Calculated properties

According to DFT (r2SCAN), Y3MgN (#221) has a density of 4.36 g/cm³, an energy above competing phases of 2 meV/atom, a cohesive energy of 4.60 eV/atom and a states at Fermi level of 0.78 per eV per atom.